{"compound": "cleavage of surface-bound SiO into adsorbed O and Si atoms on the Ni/Si-terminated (111) facet of NiSi", "method": "harmonic transition-state theory on rev-vdW-DF2", "remark": "this method missed its lab check on barriers", "log10 of the rate constant of the forward reaction in s⁻¹ at 200 °C": 2.2, "log10 of the rate constant of the forward reaction in s⁻¹ at 300 °C": 4.2, "log10 of the rate constant of the forward reaction in s⁻¹ at 400 °C": 5.6, "lg(k_rev/s⁻¹) at 300 °C, site-normalised, unit coverages": 2.4, "reactive sticking coefficient at 300 °C (log10)": 0.0}